Calculated properties

phi-AgIn2 (space group I4/mcm) | BEEF-vdW | wavenumber of the lowest-lying optical phonon at the Brillouin zone centre (negative if imaginary) 39.17 1/cm